Simulation summary

| crystal | space group | system | theory | remark | result |
|---|---|---|---|---|---|
| ScY5As3Te3 | No. 8 | - | r2SCAN+D3(BJ)-ATM+SOC | doubtful: it includes the strain energy of another functional's geometry | formation energy -1.74 eV/atom |
| OsK2RbO4 | No. 119 | - | GGA-PBEsol | - | largest spin moment on one atom 0.428 μB |
| HfGa7 | Fm-3m | Pb substituting for Ga (next to 12 Ga), 1 in 28 | r²SCAN | - | density of states within about 0.4 eV of the Fermi level 0.445 states/eV per atom |
| Ca4K4As3P | No. 107 | - | MACE-MPA-0 (machine-learned potential) | - | shear modulus (Hill average) 10.65 GPa; Young's modulus (Hill average) 27.86 GPa; highest zone-centre vibration of the computed cell 243.0 cm⁻¹; energy of mixing from KCaAs and KCaP in the P4/nmm structure 3.055 meV/atom; Poisson's ratio (Hill average) 0.307; longitudinal speed of sound in a polycrystal 3.963 km/s |
| PdCeP | No. 194 | (11-20) surface, 4.1 Å slab | GGA-PBEsol | - | work function 3.54 eV |
| RbLiZnO2 | I-4m2 | (100) surface, 7.0 Å film | mBEEF | doubtful: it includes the strain energy of another functional's geometry | surface energy 0.65 J/m2 |
| RhTiAs | No. 189 | (10-10) surface, 16.7 Å slab | r²SCAN | - | work function 3.90 eV |
| La5As4Bi | No. 166 | (11-20) surface, 8.7 Å slab | GGA-PBEsol | - | ionization potential 3.16 eV |